Simulation summary

According to DFT-LDA, Co2AgCu2 (space group I4mm) has a magnetization M of 0.6 Bohr magnetons per atom. At the DFT-LDA level, LuCo (space group Pm-3m) shows a magnetization M of 0.1 Bohr magnetons per atom. According to r2SCAN meta-GGA, Mn4Ni5 (space group I4/mmm) (remark: not the ground state) has a magnetization M of 2.0 Bohr magnetons per atom. At the DFT (PBEsol) level, Cr3Co (space group Pm-3n) (+1.6% uniaxial strain along [001], other dimensions held) shows a magnetization M of 0.4 Bohr magnetons per atom. At the WC level, NbCo2Pt (space group Fm-3m) shows a magnetization M of 0.3 Bohr magnetons per atom. At the DFT (PBEsol) level, Fe2PtCu2Ni2 (space group C2/m) shows a magnetization M of 1.0 Bohr magnetons per atom. According to DFT-LDA, InGaTi5Sb7 (space group R3m) has a magnetization M of 0.1 Bohr magnetons per atom. According to DFT (PBEsol), manganese perrhenate (space group P-3m1) (+1.5% biaxial strain in the (0001) plane) (remark: not the ground state) has a magnetization M of 0.5 Bohr magnetons per atom.